compound  space group  case  functional  remark  ⁹¹Zr isotropic hyperfine coupling constant [MHz]
monoclinic zirconium oxide  P21/c  N substituting for O next to H in an interstitial position, charge -1, spin 1/2, on the O site with 3 Zr at a mean 2.09 Å, about C1 symmetry, nucleus: Zr with 6 O at 2.13 to 2.28 Å, 1 N at 2.17 Å and 1 H at 2.41 Å, with the most spin  DD-PBE0 on HSE06 geometries  hardly checked against measurements for such a metal; this charge is never the stable one; much of the isotropic part may be the PAW potential's error; the isotropic part is numerically unsure by about 3 MHz; the orbital term is left out, and may be large; the isotropic part lacks core polarization  55.7